Simulation summary

We ran r2SCAN+rVV10 on a freestanding (001)-oriented tetragonal HfO2 (P42/nmc) thin film with a thickness of 6 cation layers (Miller indices referred to a 3.6 × 3.6 × 5.2 Å cell, 2 NH3 adsorbed per 25 Å² surface cell on each side) (remark: not checked against measurements; it may have no barrier to the lower form; only metastable) and found that its mean cation–NH3 bond distance for 1-fold coordinated NH3 at the surface is 2.41 Å, its average Bader charge of surface NH3 bonded to 1 cation is 0.02 e, its average bond length of 2-fold coordinated surface O is 2.05 Å, its average Bader charge of 2-fold coordinated surface O is -1.30 e, its average bond length of 4-fold coordinated surface O is 2.22 Å and its average Bader charge of 4-fold coordinated surface O is -1.33 e.

When a freestanding (111)-oriented monoclinic Hf0.5Zr0.5O2 (P21/c) thin film with a thickness of 5 cation layers (alternating Hf/Zr layers, coverage of 3 NH3 per 49 Å² surface cell on each side) is calculated with r2SCAN+rVV10 (remark: not checked against measurements; sensitive to the arrangement of H), the average bond length of 1-fold cation-coordinated NH3 at the termination with the lower vacuum level is 2.39 Å, the average Bader charge of NH3 bonded to 1 cation on the surface with the lower vacuum level is 0.03 e, the average bond length d_avg of O coordinated to 2 metal atoms at the surface with lower E_vac is 2.06 Å, the average Bader charge of O bonded to 2 cations at the surface with the lower vacuum level is -1.31 e, the average bond length d_avg of O coordinated to 3 metal atoms at the surface with lower E_vac is 2.14 Å and the average Bader charge of O bonded to 3 cations at the surface with the lower vacuum level is -1.33 e.